Within r2SCAN+rVV10, Br5 Ca4 Sb1 (No. 12) is found to have a formation energy per atom of -2.03 eV per atom.

Within r²SCAN, ordered Mo2Ga0.5Al0.5C (No. 187) is found to have a formation energy per atom of -0.15 eV per atom.

Au2 Pd1 (No. 12) was studied in r²SCAN, where its formation energy per atom equals -0.10 eV per atom.

Cu3AsSeS3 (Cm) was studied in r²SCAN, where its formation energy per atom equals -0.26 eV per atom.

Within r²SCAN, Li1 Mo1 S2 (No. 2) is found to have a formation energy per atom of -1.14 eV per atom.

Ni2PtB (Cmcm) was studied in r²SCAN, where its formation energy per atom equals -0.24 eV per atom.

Within r2SCAN+rVV10, BiSeCl (bismuth selenide chloride) (No. 62) is found to have a formation energy per atom of -0.82 eV per atom.

Within r²SCAN, ordered CdSn0.5Si0.5As2 (No. 82) is found to have a formation energy per atom of -0.20 eV per atom.

Within r²SCAN, Hf3 Lu4 O12 (No. 2) is found to have a formation energy per atom of -3.85 eV per atom.

LiNiVO4 (lithium nickel vanadate) (No. 91) was studied in r2SCAN+U, where its formation energy per atom equals -2.13 eV per atom.

Within r²SCAN, beta-aluminium trifluoride is found to have a formation energy per atom of -3.86 eV per atom. Experimentally, AlF3 (hexagonal, R-3c) has a formation enthalpy of -1504.1 kJ/mol, or -3.8972 eV/atom (298 K).

La5InTe4 (I4/m) was studied in GGA-PBEsol, where its formation energy per atom equals -1.37 eV per atom.

Within r²SCAN, Be1 Cu2 Si1 Te4 (No. 121) is found to have a formation energy per atom of -0.18 eV per atom.

Within r²SCAN, Fe4 Hf1 Ta1 (No. 164) is found to have a formation energy per atom of -0.16 eV per atom.

Cu3 Zr4 (No. 139) was studied in r²SCAN, where its formation energy per atom equals -0.12 eV per atom.

Ba1 Pd1 Si3 (No. 107) was studied in r²SCAN, where its formation energy per atom equals -0.49 eV per atom.